Calculated properties

Formula; Symmetry; Case; Functional; Remark; Result
Ca2MnO6Sb; P2_1/m; Fe_Mn defect, substituted fraction x = 1/4; r²SCAN+rVV10; not the ground state; "total spin magnetic moment of the cell 17 μB; maximum atom-resolved spin moment 4.011 μB"
ordered Cd0.6Zn0.4Se0.4Te0.6; Cm; In_Cd defect (next to 4 Se), substituted fraction x = 1/9; DFT-r2SCAN; doubtful: the moment doesn't fit the electron count, so bands are partly filled on this k-mesh; "total spin magnetic moment of the cell 0.778 μB; maximum atom-resolved spin moment 0.180 μB"
CdZnS2; Pmm2; P substituting for S (next to 4 Cd), 1 in 12; DFT-r2SCAN; doubtful: the moment doesn't fit the electron count, so bands are partly filled on this k-mesh; "total spin magnetic moment of the cell 0.776 μB; maximum atom-resolved spin moment 0.189 μB"
lithium nitride; P6/mmm; C_N defect, substituted fraction x = 1/8; WC; -; "total spin magnetic moment of the cell 0.967 μB; maximum atom-resolved spin moment 0.204 μB"
Br3CuK2; Pnma; neutral Va_K defect (7-fold site), 48-atom simulation cell; DFT-r2SCAN; -; "total spin magnetic moment of the cell 1 μB; maximum atom-resolved spin moment 0.125 μB"
NNa6Np2O7; P1; large pair separation; DFT-r2SCAN; -; "total spin magnetic moment of the cell 6 μB; maximum atom-resolved spin moment 1.999 μB"
F7Na2NiV; Imma; neutral Va_Ni defect, 44-atom simulation cell; DFT-r2SCAN; not the ground state; "total spin magnetic moment of the cell 12 μB; maximum atom-resolved spin moment 1.750 μB"
HfZr2S4Se2; P-3m1; As substituting for Se, 1 in 8; r²SCAN+rVV10; doubtful: the moment doesn't fit the electron count, so bands are partly filled on this k-mesh; "total spin magnetic moment of the cell 0.750 μB; maximum atom-resolved spin moment 0.236 μB"
boron nitride; F-43m; Co_B defect, with 12.5% cobalt; DFT-PBEsol; doubtful: the moment doesn't fit the electron count, so bands are partly filled on this k-mesh; "total spin magnetic moment of the cell 1.822 μB; maximum atom-resolved spin moment 1.172 μB"
ZnO2; Pa-3; Fe substituting for Zn, 25% Fe; AK13; -; "total spin magnetic moment of the cell 0.002 μB; maximum atom-resolved spin moment 0.000 μB"
pyrite-type GeN2; Pa-3; W_Ge defect, substituted fraction x = 1/8; DFT-r2SCAN; -; total spin magnetic moment of the cell 2 μB
Ba3MoO6; P2_1/c; Rb_Ba defect (6-fold site), substituted fraction x = 1/12; DFT-PBEsol; -; "total spin magnetic moment of the cell 1 μB; maximum atom-resolved spin moment 0.282 μB"
MgCu2P2O8; P1; neutral P interstitial, 26-atom cell; r²SCAN+D4; doubtful: the moment doesn't fit the electron count, so bands are partly filled on this k-mesh; "total spin magnetic moment of the cell 1.592 μB; maximum atom-resolved spin moment 0.517 μB"
GdInO3; P63cm; Ag substituting for In, 1 in 6; OFR2; -; "total spin magnetic moment of the cell 42.01 μB; maximum atom-resolved spin moment 6.645 μB"
aluminum thiophosphate; C2/m; neutral P_i defect, 48-atom simulation cell; PBEsol+D3(BJ); -; total spin magnetic moment of the cell 1 μB
CoC4N2H4Cl2; -; As substituting for C in a sheet, 1 in 8; HLE17; doubtful: the moment doesn't fit the electron count, so bands are partly filled on this k-mesh; "total spin magnetic moment of the cell 2.42 μB; maximum atom-resolved spin moment 1.124 μB"
CMn2Zn; P6_3/mmc; N_C defect, with 12.5% nitrogen; DFT-HSE06; -; "total spin magnetic moment of the cell 41.8 μB; maximum atom-resolved spin moment 2.949 μB"
F4K2O2Ru; C2/m; neutral H_i defect, 36-atom simulation cell; r²SCAN+D3(BJ); -; "total spin magnetic moment of the cell 1 μB; maximum atom-resolved spin moment 0.471 μB"
AlGa4In2Sb7; Imm2; neutral In_Sb defect (next to 1 Al and 3 Ga), 28-atom simulation cell; optPBE-vdW; doubtful; "total spin magnetic moment of the cell 0.219 μB; maximum atom-resolved spin moment 0.032 μB"
B2MnO6Sn; R-3; neutral H_i defect, 40-atom simulation cell; DFT-PBEsol; -; "total spin magnetic moment of the cell 19 μB; maximum atom-resolved spin moment 4.268 μB"
BrO4Rb; Pnma; neutral Va_Br defect, 48-atom simulation cell; DFT-r2SCAN; doubtful: the cell isn't fully relaxed; "total spin magnetic moment of the cell 3 μB; maximum atom-resolved spin moment 0.559 μB"
Cd5ZnS5Te; P3m1; neutral Cd vacancy (site 5 of 5), 36-atom cell; r²SCAN+D4; doubtful; "total spin magnetic moment of the cell 0.125 μB; maximum atom-resolved spin moment 0.026 μB"
C4HgMnN4Se4; P1; P_Se defect, substituted fraction x = 1/8; AK13; doubtful: the run may have ended in a false, metastable or unconverged electronic or spin state; total spin magnetic moment of the cell 11 μB
chalcopyrite silver aluminum telluride; -; Fe_Al defect, substituted fraction x = 1/8; r²SCAN+rVV10; -; "total spin magnetic moment of the cell 5 μB; maximum atom-resolved spin moment 3.622 μB"
BaTiO3; Amm2; Lu substituting for Ba, 25% Lu; TM; doubtful: the moment doesn't fit the electron count, so bands are partly filled on this k-mesh; "total spin magnetic moment of the cell 0.570 μB; maximum atom-resolved spin moment 0.146 μB"
Ba3Ge2NiO8; P-3m1; N_O defect (5-fold site), substituted fraction x = 1/16; DFT-r2SCAN; -; "total spin magnetic moment of the cell 5 μB; maximum atom-resolved spin moment 1.762 μB"
KIBr2; R-3m; Te substituting for Br, 1 in 14; DFT-PBEsol; -; "total spin magnetic moment of the cell 1 μB; maximum atom-resolved spin moment 0.357 μB"
Al2CoS4; I4_1/amd; Hg_Al defect, substituted fraction x = 1/8; GAM; "not the ground state; doubtful: the moment doesn't fit the electron count, so bands are partly filled on this k-mesh"; "total spin magnetic moment of the cell 12.73 μB; maximum atom-resolved spin moment 2.369 μB"
LiTl2FeF6; Fm-3m; neutral F vacancy, 40-atom cell; PBEsol+U; -; "total spin magnetic moment of the cell 19 μB; maximum atom-resolved spin moment 4.192 μB"
SSiU; P4/nmm; Nb_U defect, substituted fraction x = 1/8; HISS; -; "total spin magnetic moment of the cell 14.78 μB; maximum atom-resolved spin moment 1.909 μB"
Fe2LaO6Sc; R3; neutral Va_La defect, 40-atom simulation cell; r²SCAN+rVV10; -; "total spin magnetic moment of the cell 37 μB; maximum atom-resolved spin moment 3.956 μB"
lithium hexafluoroplatinate(IV); P4_2/mnm; neutral H_i defect, 36-atom simulation cell; r²SCAN+rVV10; -; "total spin magnetic moment of the cell 1 μB; maximum atom-resolved spin moment 0.311 μB"